Computed values

| crystal | space group | method | result |
|---|---|---|---|
| copper cadmium oxide Cu2Cd2O5 | No. 43 | r2SCAN | calculated density 6.96 g/cc; energy relative to the most stable decomposition products 85 meV atom⁻¹; energy of cohesion 3.55 eV/atom |
| barium zirconium tin oxide BaZrSnO5 | No. 166 | r2SCAN | atomic volume 14.0 Å³/atom |